Task: estimate the r2SCAN meta-GGA result for CuN2Nb (space group #166).
Answer: theoretical density 6.18 g/cm^3, energy above the lowest-energy combination of other phases 137 meV/atom and cohesive energy 5.56 eV atom⁻¹

Task: estimate the r2SCAN+U result for K3Fe2O4 (space group Fdd2).
Answer: theoretical density 3.39 g/cm^3 and energy above the lowest-energy combination of other phases 36 meV/atom

Task: estimate the r2SCAN meta-GGA result for lithium permanganate (space group #63).
Answer: theoretical density 2.93 g/cm^3, energy above the lowest-energy combination of other phases 146 meV/atom and cohesive energy 4.20 eV atom⁻¹

Task: estimate the r2SCAN meta-GGA result for S5Sc6Si (space group #12).
Answer: theoretical density 3.48 g/cm^3, energy above the lowest-energy combination of other phases 3 meV/atom, cohesive energy 5.55 eV atom⁻¹ and DOS at EF 0.42 per eV per atom

Q: What does r2SCAN meta-GGA give for FeO6W2 (space group #71)?
A: The theoretical density is 8.18 g/cm^3, the energy above the lowest-energy combination of other phases is 123 meV/atom, the cohesive energy is 6.14 eV atom⁻¹ and the DOS at EF is 0.47 per eV per atom.

Task: estimate the r2SCAN meta-GGA result for Ta9WRe3Ru2 (space group I4mm).
Answer: theoretical density 17.27 g/cm^3, energy above the lowest-energy combination of other phases 19 meV/atom, cohesive energy 8.03 eV atom⁻¹ and DOS at EF 0.41 per eV per atom

Q: What does r2SCAN meta-GGA give for Al3BrGa2I8Se (space group #1)?
A: The theoretical density is 3.45 g/cm^3, the energy above the lowest-energy combination of other phases is 22 meV/atom and the cohesive energy is 2.75 eV atom⁻¹.

Task: estimate the DFT (PBEsol) result for MoNTc (space group #129).
Answer: theoretical density 10.09 g/cm^3, energy above the lowest-energy combination of other phases 128 meV/atom and DOS at EF 0.68 per eV per atom

Q: What does HSE06 hybrid DFT give for B16HfLu3OsV3 (space group #6)?
A: The theoretical density is 8.79 g/cm^3 and the energy above the lowest-energy combination of other phases is 28 meV/atom.

Task: estimate the r2SCAN+U result for Mn3Nd4NiO12 (space group #2).
Answer: theoretical density 7.04 g/cm^3 and energy above the lowest-energy combination of other phases 3 meV/atom

Task: estimate the r2SCAN meta-GGA result for FeNi2O4 (space group #227).
Answer: theoretical density 5.73 g/cm^3, energy above the lowest-energy combination of other phases -10 meV/atom, cohesive energy 4.98 eV atom⁻¹ and DOS at EF 0.37 per eV per atom

Q: What does r2SCAN+rVV10 give for BiSbTe3 (space group C2/m)?
A: The theoretical density is 6.88 g/cm^3, the energy above the lowest-energy combination of other phases is 10 meV/atom and the cohesive energy is 2.76 eV atom⁻¹.

Q: What does r2SCAN+rVV10 give for AlLiS4Si (space group #20)?
A: The theoretical density is 2.11 g/cm^3, the energy above the lowest-energy combination of other phases is 41 meV/atom and the cohesive energy is 4.33 eV atom⁻¹.

Task: estimate the rev-vdW-DF2 result for Pt7Se6Te2 (space group #164).
Answer: theoretical density 11.17 g/cm^3, energy above the lowest-energy combination of other phases 42 meV/atom and DOS at EF 0.50 per eV per atom

Task: estimate the r2SCAN meta-GGA result for AlBS3 (space group #36).
Answer: theoretical density 2.18 g/cm^3 and cohesive energy 4.55 eV atom⁻¹

Task: estimate the r2SCAN meta-GGA result for As7Ga8N (space group #216).
Answer: theoretical density 5.39 g/cm^3, energy above the lowest-energy combination of other phases 135 meV/atom, cohesive energy 3.32 eV atom⁻¹ and DOS at EF 0.06 per eV per atom